Calculations on Ti2Br3Cl3 (space group #6) with r²SCAN+U+rVV10 yield a field gradient Vzz (Ti) of -9.42 ×10²¹ V/m², a field gradient's asymmetry (Ti) of 0.08, a quadrupole coupling size (Ti) of 56.3 MHz and a highest NQR line (Ti) of 12.0 MHz. Calculations on MgPt6Al (space group #123) with DFT-r2SCAN yield a field gradient Vzz (Mg) of 0.17 ×10²¹ V/m², a field gradient's asymmetry (Mg) of 0.00, a quadrupole coupling size (Mg) of 0.832 MHz, a highest NQR line (Mg) of 0.250 MHz, a field gradient Vzz (Al) of -0.22 ×10²¹ V/m² and a field gradient's asymmetry (Al) of 0.00.